Calculated properties

With r2SCAN + Boltzmann transport with electron-phonon scattering, we obtain for Pt$_2$NiGe in Fmmm, no. 69 (lattice constants ordered as a < b < c) (remark: this method missed its lab check; may not be converged) a phonon-limited electrical resistivity along a at 295 K of 52.8 μΩ·cm, a ρ$_b$(295 K), phonon-limited of 43.5 μΩ·cm, a ρ$_c$(295 K), phonon-limited of 50.4 μΩ·cm, a phonon-limited ρ (295 K, from direction-averaged σ) of 48.5 μΩ·cm and a λ$_{mfp}$ at 295 K, from ρλ/ρ$_e$-ph of 9.71 nm. Calculations on hexagonal MoP with RPBE + Boltzmann transport (remark: the same calculation in r2SCAN missed its lab check) yield a phonon-limited electrical resistivity along a at 295 K of 12.8 μΩ·cm, a ρ$_c$(295 K), phonon-limited of 9.41 μΩ·cm and a directionally averaged electron-phonon resistivity at 295 K of 11.4 μΩ·cm. With RPBE + Boltzmann transport, we obtain for CuAu$_3$ in Pm-3m, no. 221 (remark: the same calculation in r2SCAN missed its lab check) a phonon contribution to the electrical resistivity at 295 K of 5.20 μΩ·cm, a phonon contribution to the electrical resistivity at 373 K of 6.60 μΩ·cm and a phonon contribution to the electrical resistivity at 673 K of 11.9 μΩ·cm. With PBEsol + Boltzmann transport with electron-phonon scattering, we obtain for AlB2-type MgB$_2$ in P6/mmm, no. 191 (remark: the same calculation in r2SCAN missed its lab check; the phonons aren't converged) a phonon-limited electrical resistivity along a at 295 K of 5.75 μΩ·cm, a ρ$_c$(295 K), phonon-limited of 5.35 μΩ·cm, a phonon-limited ρ (295 K, from direction-averaged σ) of 5.61 μΩ·cm and a λ$_{mfp}$ at 295 K, from ρλ/ρ$_e$-ph of 16.2 nm. With RPBE + Boltzmann transport with electron-phonon scattering, we obtain for Li in Im-3m, no. 229 a phonon contribution to the electrical resistivity at 295 K of 10.3 μΩ·cm and a λ$_{mfp}$ at 295 K, from ρλ/ρ$_e$-ph of 9.43 nm. With r2SCAN + Boltzmann transport, we obtain for MgAg$_2$Cd in Fm-3m, no. 225 (remark: this method missed its lab check) a phonon contribution to the electrical resistivity at 295 K of 4.39 μΩ·cm, a phonon contribution to the electrical resistivity at 373 K of 5.60 μΩ·cm and a phonon contribution to the electrical resistivity at 673 K of 10.2 μΩ·cm. With PBEsol + Boltzmann transport, we obtain for hcp Re (remark: the lattice has imaginary phonons at 295 K in one or more functionals) a phonon-limited electrical resistivity along a at 295 K of 13.9 μΩ·cm, a ρ$_c$(295 K), phonon-limited of 9.73 μΩ·cm and a directionally averaged electron-phonon resistivity at 295 K of 12.2 μΩ·cm. With r2SCAN + Boltzmann transport with electron-phonon scattering, we obtain for D022 TaPd3 in I4/mmm (remark: this method missed its lab check) a phonon-limited electrical resistivity along a at 295 K of 8.87 μΩ·cm, a ρ$_c$(295 K), phonon-limited of 12.3 μΩ·cm, a phonon-limited ρ (295 K, from direction-averaged σ) of 9.78 μΩ·cm and a λ$_{mfp}$ at 295 K, from ρλ/ρ$_e$-ph of 15.2 nm. Calculations on L12 TiPt3 in Pm-3m with r2SCAN + Boltzmann transport with electron-phonon scattering (remark: this method missed its lab check) yield a phonon contribution to the electrical resistivity at 295 K of 13.9 μΩ·cm and a λ$_{mfp}$ at 295 K, from ρλ/ρ$_e$-ph of 25.7 nm. Calculations on C11b MoGe$_2$ with RPBE + Boltzmann transport with electron-phonon scattering (remark: the same calculation in r2SCAN missed its lab check) yield a phonon-limited electrical resistivity along a at 295 K of 59.1 μΩ·cm, a ρ$_c$(295 K), phonon-limited of 23.6 μΩ·cm, a phonon-limited ρ (295 K, from direction-averaged σ) of 39.4 μΩ·cm and a λ$_{mfp}$ at 295 K, from ρλ/ρ$_e$-ph of 8.80 nm. With PBEsol + Boltzmann transport with electron-phonon scattering, we obtain for LiRhIn$_2$ in Fm-3m, no. 225 (remark: the same calculation in r2SCAN missed its lab check) a phonon contribution to the electrical resistivity at 295 K of 8.29 μΩ·cm and a λ$_{mfp}$ at 295 K, from ρλ/ρ$_e$-ph of 11.3 nm. With RPBE + Boltzmann transport, we obtain for MgAg$_2$Zn in Fm-3m, no. 225 (remark: the same calculation in r2SCAN missed its lab check) a phonon contribution to the electrical resistivity at 295 K of 5.68 μΩ·cm, a phonon contribution to the electrical resistivity at 373 K of 7.23 μΩ·cm and a phonon contribution to the electrical resistivity at 673 K of 13.2 μΩ·cm. With r2SCAN + Boltzmann transport with electron-phonon scattering, we obtain for Ru2Al3 in I4/mmm (remark: this method missed its lab check) a phonon-limited electrical resistivity along a at 295 K of 6.26 μΩ·cm, a ρ$_c$(295 K), phonon-limited of 21.0 μΩ·cm, a phonon-limited ρ (295 K, from direction-averaged σ) of 8.17 μΩ·cm and a λ$_{mfp}$ at 295 K, from ρλ/ρ$_e$-ph of 19.7 nm. With r2SCAN + spin-orbit coupling + Boltzmann transport, we obtain for B2 IrAl in Pm-3m (remark: the same calculation in r2SCAN missed its lab check) a phonon contribution to the electrical resistivity at 295 K of 4.37 μΩ·cm, a phonon contribution to the electrical resistivity at 373 K of 5.72 μΩ·cm and a phonon contribution to the electrical resistivity at 673 K of 10.4 μΩ·cm. With PBEsol + Boltzmann transport, we obtain for stage-1 LiC$_6$ (remark: the same calculation in r2SCAN missed its lab check) a phonon-limited electrical resistivity along a at 295 K of 2.46 μΩ·cm, a ρ$_c$(295 K), phonon-limited of 18.5 μΩ·cm and a directionally averaged electron-phonon resistivity at 295 K of 3.47 μΩ·cm. Calculations on Pt$_5$AgSi in P4/mmm, no. 123 with r2SCAN + Boltzmann transport with electron-phonon scattering (remark: this method missed its lab check) yield a phonon-limited electrical resistivity along a at 295 K of 12.5 μΩ·cm, a ρ$_c$(295 K), phonon-limited of 14.9 μΩ·cm, a phonon-limited ρ (295 K, from direction-averaged σ) of 13.2 μΩ·cm and a λ$_{mfp}$ at 295 K, from ρλ/ρ$_e$-ph of 6.33 nm.